DFT results

Task: estimate the r²SCAN+rVV10 result for BaZnOPo (P6_3mc, no. 186).
Answer: formation energy from the elements -1.7 eV per atom

Q: What does r²SCAN+D3(BJ) give for MgTiF6 (magnesium fluorotitanate) (Fm-3m, no. 225)?
A: The formation energy from the elements is -3.8 eV per atom.

Q: What does DFT-PBEsol give for Ca2Rh3Cd (R-3m)?
A: The formation energy from the elements is -0.3 eV per atom.

Task: estimate the DFT (LDA) result for HgF2 (mercury difluoride) (Pnma, no. 62) (remark: doubtful: it includes the strain energy of another functional's geometry).
Answer: formation energy from the elements -1.6 eV per atom
When HgF2 (fluorite (C1), Fm-3m) is measured, the formation enthalpy is -422.6 kJ/mol (298.15 K).